We ran r2SCAN on AsMnPd [Pnma, orthorhombic] and found that its bulk modulus K is 115 GPa.
When Ag<sub>3</sub>CuF<sub>6</sub> [P2<sub>1</sub>/c, monoclinic] is calculated with r2SCAN, the bulk modulus K is 77 GPa.
We ran r2SCAN on La10ThCoNiSb11 [P1] and found that its bulk modulus K is 61 GPa.
We ran r2SCAN on Ca<sub>2</sub>Co<sub>12</sub>P<sub>7</sub> [P-6, hexagonal] and found that its bulk modulus K is 183 GPa.
When B<sub>5</sub>CoMn<sub>3</sub>Ni [Cmcm, orthorhombic] is calculated with r2SCAN, the bulk modulus K is 233 GPa.
When TaNb3Mn8Sn4 [Pm-3m] is calculated with PBEsol, the bulk modulus K is 218 GPa.
We ran r2SCAN on B<sub>3</sub>TiVW [Pmn2<sub>1</sub>, orthorhombic] and found that its bulk modulus K is 288 GPa.
We ran r2SCAN on MnMo<sub>2</sub>Ru<sub>3</sub>Zn<sub>2</sub> [Pn-3m, cubic] and found that its bulk modulus K is 225 GPa.